alpha-quartz SiO₂ in P3₂21, #154, pair made of interstitial H and an O self-interstitial, ground-state structure at each charge state q
functional: HSEsol
remark: not checked against measurements
lowest diagonal component of the elastic dipole tensor in its principal axes, for charge state +1 and a Fermi level at the valence band edge (positive if it swells the crystal): 0.3 eV
middle eigenvalue of the elastic dipole tensor, charge state +1, EF at the valence band maximum (positive for lattice expansion): 1.7 eV
maximum eigenvalue of the elastic dipole tensor Pij for q = +1 and EF = E_VBM (positive = expansive): 4.2 eV

single Mg atom on freestanding pristine monolayer 1H-MoSe₂
functional: RPBE on r2SCAN+rVV10 geometries
remark: the same calculation in r2SCAN+rVV10 missed its lab check
binding strength at the deepest site, measured from the isolated atom (positive if bound): 0.01 eV

Ca₂N in R3̄m, #166, structure optimized with r2SCAN
functional: r2SCAN + Boltzmann transport with a constant mean free path
remark: this method missed its lab check; without dispersion, so weakly bound layers or chains may lie too far apart; so anisotropic that a polycrystal's value can lie far from the mean
apparent carrier concentration from the magnitude of the mean Hall coefficient at 295 K: 2.04 ×10²² cm⁻³
ratio of Hall mobility to mean free path (in nm) at 295 K: 0.940 cm² V⁻¹ s⁻¹

bulk LiF in Fm-3m, etch reaction LiF(s) + CO(g) → LiF(CO)(g)
functional: rev-vdW-DF2//r2SCAN+rVV10
remark: only r2SCAN+rVV10 has a lab check's verdict
overall reaction energy per removed atom: 2.36 eV

amorphous oxide of Ga and Zn in the atomic ratio 1:5, O atom (neighbours Ga at 1.86 Å (which has 3 O), Zn at 2.01 Å (4 O), Zn at 2.04 Å (4 O), Zn at 2.05 Å (4 O); 2.9 Å from the defect) at an O vacancy (charge +1; the missing O was bonded to 2 Ga and 1 Zn; nearest metals Ga at 1.6 Å, Zn at 2.0 Å, Ga at 2.9 Å, Zn at 3.0 Å and Ga at 3.4 Å)
functional: LAK on r2SCAN geometries
remark: not checked against measurements; a learned potential made the glass; this form is never the stable one in HSE06
isotropic component of the ¹⁷O hyperfine tensor: -53.8 MHz
smallest-magnitude principal component of the oxygen-17 hyperfine interaction: -42.1 MHz
¹⁷O hyperfine principal value (intermediate in magnitude): -42.4 MHz
¹⁷O hyperfine tensor eigenvalue of greatest magnitude: -76.8 MHz

ZnSe in F-43m, intrinsic stacking fault on (111), under 3% tensile strain along the plane's normal, counting the work against that constant stress
functional: HSE06 on r2SCAN geometries
remark: not checked against measurements
fault energy per unit area: 8.7 mJ/m²

polar Pca2₁ Hf₀.₅Zr₀.₅O₂ containing La on 6.25% of cation sites together with compensating O-site vacancies on 1.56% of O sites, (111) layer strained biaxially by 0%, random alloy modelled by a single Hf₁₅Zr₁₅La₂O₆₃ SQS, no domain walls, long axis as 1 and polarization direction as 3, fluorite taken as the nonpolar reference
functional: r2SCAN+rVV10
remark: not checked against measurements
piezoelectric modulus e33: -1.48 C/m2
piezoelectric modulus e31: -1.58 C/m2
piezoelectric modulus e32: -1.71 C/m2
piezoelectric modulus e15: -0.29 C/m2
piezoelectric modulus e24: 0.63 C/m2

amorphous In-Ga-Zn oxide (In:Ga:Zn = 10:1:1), O atom (bonded to 3 In and 1 Zn; 2.82 Å from the defect) at an O vacancy (charge 0; the missing O was bonded to 2 In and 1 Zn; nearest metals In at 1.7 Å, In at 1.9 Å, Zn at 2.1 Å, In at 3.4 Å and In at 3.5 Å)
functional: HSE06 on r2SCAN geometries
remark: such values missed their lab check; a learned potential made the glass; it may ionize in a larger cell
C_Q (e²qQ/h) of ¹⁷O: 1.88 MHz

clean Si-Co-Si trilayer-terminated CoSi₂(111), In atom (bonded to 3 Cl, and to Co and Si of the surface) of intact adsorbed InCl3, θ = 0.91 nm⁻²
functional: r2SCAN ΔSCF on r2SCAN+rVV10 geometries
remark: its lab check passed, but had no case like this; its calibration, in a metal, may not carry over; at best metastable, as a reacted form is lower
EB(In 3d5/2) (EF = 0, calibrated to one experimental line): 444.70 eV

a-TiO₂ slab with 4.1 surface OH per nm², reaction O-[C6H11]* + Ru(EtCp)2 → O-Ru(EtCp)* + [C6H11]EtCp (Ru(EtCp)2 = bis(ethylcyclopentadienyl)ruthenium) at a full inhibitor layer of 3-hexyne (bound by hexyne + H* → C6H11*; 2.7 per nm²), less one molecule per cell,, lateral cell area: 1.46 nm²
functional: optB88-vdW//r2SCAN+rVV10
remark: not checked against measurements; one patch of a glass that a learned potential made
adsorbed-product state energy with respect to the isolated reactants: -0.06 eV
reaction energy between isolated reactants and isolated products: 1.68 eV

monoclinic HfO₂, pair made of interstitial H and an O self-interstitial, charge +1, at a 3-fold site of O, C1 symmetry, local vibrational mode: the highest of 4, mainly a stretch of O-H
functional: r²SCAN
remark: the neighbours' giving way would lower it by roughly 2%
v = 0 → 1 transition wavenumber in this mode's one-dimensional anharmonic potential: 3328 cm-1
ν_anh(0→2): 6448 cm-1
anharmonic fundamental ν01 after H → D isotopic substitution: 2461 cm-1
anharmonic H/D frequency ratio: 1.353
percentage change in wavenumber from harmonic to anharmonic: -5.6 %

bare Ru(0001), surface Ru atom (bonded to 9 Ru, and to 2 C of the adsorbate; 0.1 Å above the adsorbate-free surface's top heavy atom) beside intact adsorbed imidazole, coverage 0.99 per nm²
functional: r2SCAN on r2SCAN+rVV10 geometries
net Bader charge of the ruthenium atom in the ground state: 0.05 e
net Bader charge of the core-ionized ruthenium atom, core-hole charge included: -0.24 e

ZrO₂ with the monoclinic P21/c structure, Mn acceptors on 6.25% of the cation sublattice, O-site vacancies (3.12%) providing charge compensation, σ = 0, single SQS configuration, Zr₃₀Mn₂O₆₂
functional: DFT-LDA
remark: not checked against measurements
⟨ε∞⟩: 5.34

low-density a-InGaZnO₄ (ρ = 5.24 g/cm³), 17 O atoms (those within 4 Å of the defect) at an O vacancy holding one H (charge -1; as H on metal; the missing O was bonded to 2 In and 2 Zn; nearest metals In at 1.7 Å, Zn at 1.8 Å, In at 2.1 Å, Zn at 2.3 Å and Ga at 3.4 Å)
functional: r²SCAN
remark: not checked against measurements; a learned potential made the glass; it may ionize in a larger cell; metals trap two of the electrons, and in HSE06 such forms are almost never as stable as charge +1; without the cell's charged background, about 0.2 eV higher per unit of positive charge
site-averaged initial-state O 1s CLBE shift relative to the same sites without the defect: -0.14 eV

amorphous Ta2O5 with 4.7 OH per nm², reaction O-H* + Ru(PhEt)(Et-chd) → O-Ru(Et-chd)(PhEt·H)* (Ru(PhEt)(Et-chd) = (1-ethyl-1,4-cyclohexadiene)(ethylbenzene)ruthenium), 1.27 nm² cell
functional: optB88-vdW//r2SCAN+rVV10
remark: r2SCAN+rVV10 missed its lab check on barriers; a lower path may exist; one patch of a glass that a learned potential made; the slab has a lower form
energy barrier with respect to the adsorbed state: 1.05 eV
transition-state energy relative to the separated reactants: -0.61 eV

Ta(N(CH3)2)(NH) adsorbed on N-terminated ε-TaN(10-11)
functional: rev-vdW-DF2
remark: this method missed its lab check
formation energy relative to Ta(s), CH₄(g), NH₃(g) and H₂(g): -0.67 eV

Li atom dissolved interstitially in amorphous Zr₂Al₂O₇, lowest-energy site per supercell, averaged over supercells
functional: r²SCAN
remark: not checked against measurements; a learned potential made the glass; charge or spin leaves the guest in some cells
charge-state transition level (+1/0) referenced to the VBM: 3.58 eV

gaseous PdF2, name: palladium difluoride
functional: ωB97X-D3(BJ)
remark: a ground state's spin is unsure
harmonic vibrational frequency of mode 1 of 4 (ascending order): 13 cm-1
harmonic vibrational frequency of mode 2 of 4 (ascending order): 145 cm-1
harmonic vibrational frequency of mode 3 of 4 (ascending order): 593 cm-1
harmonic vibrational frequency of mode 4 of 4 (ascending order): 666 cm-1

amorphous In-Ga oxide (In:Ga = 1:2), In atom (neighbours O at 2.05, 2.13, 2.14, 2.21, 2.34 and 2.41 Å; nearest metal In at 3.09 Å; 5.46 Å from the defect) at an O vacancy (charge +1; the missing O was bonded to 2 In and 1 Ga; nearest metals Ga at 1.9 Å, In at 2.1 Å, In at 2.7 Å, Ga at 3.5 Å and Ga at 3.5 Å)
functional: r²SCAN
remark: not checked against measurements; a learned potential made the glass; this method's Ga and In couplings were 30 to 70% too small in two measured radicals; the isotropic part lacks core polarization; this form is never the stable one in HSE06
¹¹⁵In isotropic hyperfine coupling constant: 26.1 MHz
weakest principal hyperfine coupling to the indium-115 nucleus: 24.5 MHz
¹¹⁵In hyperfine interaction along the principal axis of second-strongest coupling: 24.9 MHz
¹¹⁵In HFCC (largest-magnitude principal component): 28.9 MHz

Cu in Fm3̄m, #225, substrate-free layer, 3.1 nm thick, parallel to the (111) plane, 15 atomic layers thick, top surface covered by an ordered hydrogen overlayer at 9 atoms nm⁻², T = 300 K, current ∥ [101̄], from atomic-sphere projections
functional: r²SCAN
percentage of ballistic conductance due to states more than 75% localized within 5 Å of the surface: 0.0 %

bare W(110), reaction [C5H7O2]* + AlMe2(OiPr) → Me* + [C5H7O2]AlMe(OiPr)* (AlMe2(OiPr) = isopropoxodimethylaluminium) at a full inhibitor layer of acetylacetone (enol) (bound by Hacac → C5H7O2* + ½ H2; 2.7 per nm²), 1.48 nm² cell, gas at 10 Pa
functional: transition-state theory on rev-vdW-DF2//r2SCAN+rVV10
remark: not checked against measurements; from a constrained structure, not a true saddle; the product can fall back, so it assumes a further step that takes 1 s; with estimated vibrations
log10 of the site-normalized net reaction rate in s⁻¹ at 150 °C, with competing channels neglected: -11.3
log10 of the site-normalized net reaction rate in s⁻¹ at 250 °C, with competing channels neglected: -12.2
log10 of the site-normalized net reaction rate in s⁻¹ at 350 °C, with competing channels neglected: -12.7

amorphous oxide of Ga and Zn in the atomic ratio 1:2, Zn atom (neighbours O at 1.91, 1.92 and 1.95 Å; H at 1.66 Å; nearest metal Zn at 2.81 Å; 1.66 Å from the defect) at an O vacancy holding two H (charge 0; as two H on metals; the missing O was bonded to 2 Ga and 1 Zn; nearest metals Ga at 1.8 Å, Zn at 2.0 Å, Zn at 2.5 Å, Zn at 2.6 Å and Zn at 3.5 Å)
functional: LAK ΔSCF on r2SCAN geometries
remark: not checked against measurements; a learned potential made the glass; includes a lasting rearrangement of the glass
Zn 2p core-level binding energy shift relative to the Zn average in the defect-free film: -0.38 eV

the gas-phase dissociative electron attachment e⁻ + TiCl4(CO) → TiCl4⁻ + CO
functional: PBE0-D3(BJ)//ωB97X-D3(BJ)
remark: not checked against measurements
Eth (thermochemical, 0 K): -2.79 eV

Si, pair made of a Bi substitutional and a C substitutional, defect charge 0, point group C3v
functional: HSE06 at r2SCAN's lattice
average C–Si bond length (3 bonds of the defect C, 64-site supercell, single k-point): 1.941 Å